ThMnAl in Imma, (110) face by r2SCAN meta-GGA → vacuum work function 3.42 eV
La2AlSe5 in Cm by r2SCAN+rVV10 → density ρ 5.36 g/cm3, signed distance to the hull of all other phases (positive above) 17 meV per atom, E_coh per atom 5.03 eV atom⁻¹
CrFe₂P₃ in Pnma, (031) face by r2SCAN meta-GGA → specific surface energy 1.56 J/m²
GdV in P3̄m1 by r2SCAN meta-GGA → formation energy per atom 0.11 eV atom⁻¹
Co₃In₂P₄ in Pm by r2SCAN+rVV10 → total density of states (TDOS) at E_F 0.33 per eV per atom
LuCo2Zn4 in I4/mmm by r2SCAN meta-GGA → formation energy per atom -0.20 eV atom⁻¹
ScVWO₇ in P2₁/c by r2SCAN+rVV10 → formation energy per atom -2.81 eV atom⁻¹
Ca2Mg3ZnP4 in P-3m1 by LAK → formation energy per atom -1.04 eV atom⁻¹